Calculated properties

ordered Hf$_{0.5}$Ti$_{0.5}$GeO$_4$ (space group C2/m), -1% biaxial strain in the (010) plane; DFT-r2SCAN; m$_h$* (harmonic average over directions): 1.632 mₑ; energy relative to the unstrained structure: 3.016 meV atom⁻¹; average in-plane normal stress (+ tensile, − compressive): -4.259 GPa